DFT results

1. [MoO2(O2)(OH)]⁻ = [MoO3(O2)]²⁻ + H⁺ (aqueous), ligand, in any protonation state: peroxide: LC-ωPBE-D3(BJ)/SMD//B3LYP-D4 with no outer waters and a literature proton hydration energy (remark: the same calculation in ωB97M-V/SMD missed its lab check; the method's mean absolute error on like measurements is 4.1 log units) pK_a at 25 °C 13.8
2. dissociation of adsorbed CH3CC into adsorbed CH2CC and H on the Al/Sc-terminated Al3Sc(111) surface: RPBE//rev-vdW-DF2 (remark: not checked against measurements) reaction energy relative to isolated adsorbed species, without coadsorbate interactions 0.31 eV
3. an extra Rh atom in amorphous SiO2, Fermi level at mid-gap: r²SCAN+rVV10 on r²SCAN geometries (remark: not checked against measurements; a learned potential made the glass) ground-state charge state 1 e
4. Si-on-Ru substitutional defect at a CsCl-type RuAl Σ5 (310)[001] symmetric tilt CSL boundary, 1.18 solute atoms per nm²: RPBE (remark: not checked against measurements) minimum E_seg with respect to an equivalent bulk RuAl site (negative if bound) -1.63 eV
5. ZrSi2 [Cmcm], randomly placed Si vacancies, 2.9 per 100 lattice sites, or 4% of the Si sites, atoms at rest, averaged over directions: PBEsol + Kubo-Greenwood (remark: not checked against measurements) residual electrical resistivity 142 uOhm cm, residual electrical resistivity normalized by defect concentration 48 μΩ cm per % of sites
6. in-layer S interstitial defect in free-standing ML 1T-ZrS2: r²SCAN+rVV10 (remark: the same atoms are lower as another defect; depends on the cell's size; not checked against measurements) charge-neutral formation energy, α-S reference 3.25 eV, formation energy of the neutral defect under Zr-rich conditions 5.85 eV, formation energy of the neutral defect under S-rich conditions 3.25 eV
7. water-induced splitting of the Si–N linkage of Si(NH2)2F-NHSiH3 (a molecular model of silicon nitride) in aqueous media, 1 further explicit water, in pure water, associative path: ωB97M-V/SMD//B3LYP-D4 (remark: this method missed its lab check) E_elec(RC) rel. to isolated reactants -29.2 kJ mol⁻¹, Eel(TS1) − Eel(separated reactants) for Si–O bond formation with 2 H transfers 25.3 kJ mol⁻¹, Eel(INT1, adduct) − Eel(separated reactants) -88.4 kJ mol⁻¹, electronic energy of the second transition state (hydrogen transfer) with respect to the isolated reactants -16.9 kJ mol⁻¹, ΔE_elec of INT2 (adduct) vs. separated reactants -18.3 kJ mol⁻¹, electronic energy change from the separated reactants to transition state 3 (hydrogen transfer) -18.0 kJ mol⁻¹
8. NH2/H-terminated AlN(10-10) (one NH2 on each surface Al, one H on each surface N), band of the symmetric N-H stretch of weakly hydrogen-bonded NH2 bonded to Al (6 modes per cell) at the reacting site before the step N-H* + HfCl4 → N-HfCl3* + HCl, 0.9 nm² cell: PBEsol (remark: not checked against measurements; rough, from few k-points) in-plane IR intensity per cell (x + y) 1200 km/mol
9. gas-phase ion-pair formation e⁻ + EtCHO → C2H5⁺ + HCO⁻ + e⁻, parent molecule: propanal: PBE0-D3(BJ)//ωB97X-D3(BJ) (remark: not checked against measurements) thermochemical reaction threshold ΔE(0 K) 11.42 eV
10. the second intermediate in the aqueous cleavage of the Si-O bond of Si(OH)3-OHf(OH)3 (a cluster model of a silicate of Hf) by HF, 3 further explicit waters, etchant at 1 mol/L, associative path; at this point: adduct: B3LYP-D4/C-PCM Si-O bond distance (bond to the leaving group) 1.803 Å, length of the new Si-F bond 1.722 Å, angle subtended at the central atom by the added group and the leaving group 180 deg
11. m-HfO2, Ti_i, in the lowest form on its migration path: PBEsol (remark: not checked against measurements) minimum eigenvalue of the elastic dipole tensor P(q = +2), electron chemical potential at the VBM (positive for a defect that expands the host) -3.2 eV, middle of the three eigenvalues of the elastic dipole P, charge state q = +2, Fermi level pinned at the VBM, P > 0 for expansion 8.5 eV, highest elastic dipole principal value for the defect with charge +2, Fermi level at the top of the valence band (expansion positive) 20.1 eV
12. a-In–Ga–Zn–O with cation ratio In:Ga:Zn = 1:3:2, O atom (bonded to 1 In, 1 Ga and 2 Zn; 3.40 Å from the defect) at an O vacancy (charge +2; the missing O was bonded to 1 In and 2 Ga; nearest metals Ga at 2.3 Å, In at 2.3 Å, Ga at 2.8 Å, Ga at 3.2 Å and Ga at 3.2 Å): r2SCAN (remark: such values missed their lab check; a learned potential made the glass) ¹⁷O quadrupolar coupling constant C_Q -2.96 MHz, quadrupolar asymmetry 0.61
13. gas-phase ligand exchange between PtCl2(CO)2 and SiH2I2 to form PtClI(CO)2 and SiH2ClI: ωB97X-D3(BJ) molar activation entropy from infinitely separated reactants along the singlet reaction path at 1 bar and 298 K -177.6 J/(mol K), ΔZPE‡ (singlet, relative to separated reactants) 1.1 kJ mol⁻¹
14. gaseous Pt(CO)3(NH3), name: amminetricarbonylplatinum: ωB97M-V//ωB97X-D3(BJ) (remark: not checked against measurements) IP_vert 8.33 eV, IP_ad 7.39 eV, EA_vert 0.12 eV, adiabatic EA (anion relaxes to weakly associated fragments) 1.16 eV, vertical detachment energy of the anion (weakly bound fragments) 1.44 eV
15. LuSi [Cmcm]: PBEsol + Boltzmann transport (remark: the same calculation in r2SCAN missed its lab check) electrical resistivity due to phonon scattering at 373 K, current along a 63.6 uOhm cm, electron-phonon resistivity at 373 K along [010] 38.7 uOhm cm, electrical resistivity due to phonon scattering at 373 K, current along c 11.9 uOhm cm, phonon-limited electrical resistivity at 373 K, averaged over directions 23.9 uOhm cm
16. clean NiSi(010) surface (indexed in Pnma with b as the shortest axis), surface Ni atom (bonded to 4 Si, and to Cl and Hf of the adsorbate; 0.3 Å above the adsorbate-free surface's top heavy atom) beside intact adsorbed HfCl4, coverage 0.89 per nm²: r²SCAN ΔSCF on r²SCAN+rVV10 geometries (remark: its lab check passed, but had no case like this; the thin slab distorts; the surface is metastable, as it has a lower form) Ni 2p3/2 binding energy shift relative to the substrate peak -0.73 eV, Ni 2p3/2 XPS shift due to initial-state effects, measured from the substrate's own peak -0.74 eV, Ni 2p3/2 core-level shift from the substrate line (final-state part only) 0.01 eV
17. Si(100)-(2×1):H with one H per dimer atom, etch step (*Si)2(*SiH)CH + F2(g) → (*Si)2CHF + *SiHF (F2 breaking the C-Si dimer bond; C in place of the reacting Si atom), 1.18 nm² cell: HSE06-D3(BJ)//r²SCAN+rVV10 (remark: its k-points omit Γ, so the gap may be too wide) calculated pre-reaction bandgap of the thin slab with surface states 2.08 eV, E_HOMO (slab, before reaction, vs. vacuum) -5.45 eV, position of the slab's lowest empty level prior to reaction, with the vacuum level set to zero -3.37 eV
18. Ru2Si [No. 62], 0.2 at.% excess Ru: PBEsol + dilute-defect thermodynamics (remark: the same calculation in r2SCAN missed its lab check on diffusion in compounds) effective activation energy of Ru vacancy diffusion along the c axis at 300 °C (formation + migration) 4.00 eV, effective activation energy of Si vacancy diffusion along the c axis at 300 °C (formation + migration) 4.47 eV, effective activation energy of Ru interstitial diffusion along the c axis at 300 °C (formation + migration) 4.48 eV
19. Ti2AlC [No. 194], vacancy-mediated aluminum self-diffusion, self-diffusion: optB86b-vdW on r²SCAN geometries (remark: the same calculation in r2SCAN missed its lab check; diffusion in real samples may be far faster) diffusion activation energy at the equilibrium vacancy concentration, bulk Al reference 3.79 eV
20. gaseous NSi2H6, name: disilylaminyl radical: binary-encounter-Bethe (BEB) theory on Hartree-Fock orbitals with an ωB97M-V threshold (remark: not checked against measurements) incident electron energy at maximum ionization cross section 68 eV
21. reduced-density amorphous InGaZnO4 (ρ = 5.24 g cm⁻³), O atom (of a hydroxyl; neighbours In at 2.20 Å (which has 6 O), In at 2.22 Å (6 O), In at 2.22 Å (6 O); H at 0.982 Å; 0.98 Å from the defect) at interstitial H (charge +1; as a hydroxyl; nearest metals Zn at 2.4 Å, Zn at 2.4 Å, In at 2.7 Å, In at 2.7 Å and In at 2.7 Å): r2SCAN (remark: not checked against measurements; a learned potential made the glass; without the cell's charged background, about 0.2 eV higher per unit of positive charge; with the core hole its sign may differ) initial-state oxygen 1s core-electron binding energy minus its mean value in the film without defects 0.76 eV, initial-state ΔBE(O 1s) vs. the same atom without the defect 1.44 eV
22. the reaction SiI(CH3)3* → SiI(CH3)2* + CH3* on Cu(111): RPBE//rev-vdW-DF2 (remark: only an estimate, as no saddle converged) apparent activation energy relative to the gas-phase reactant 1.77 eV
23. wurtzite GaN alloyed with Li and Hf at 2.08% and 4.17% of the cation sites, respectively, stress-free, one quasi-random Ga45Hf2LiN48 cell: HSE06 (remark: not checked against measurements) c-axis longitudinal acoustic velocity with piezoelectric stiffening 7.69 km/s
24. tetragonal (P42/nmc) HfO2 with La on 12.5% of the cation sites and compensating vacancies on 3.12% of the O sites, stress-free, one quasi-random Hf28La4O62 cell: HSE06 (remark: not checked against measurements; the tetragonal cell is distorted, and is tetragonal only on average; nearer to cubic than to tetragonal) pseudocubic lattice parameter, shortest axis 5.146 Å, intermediate axis length of the pseudocubic unit cell 5.151 Å, largest of the three pseudocubic cell lengths 5.200 Å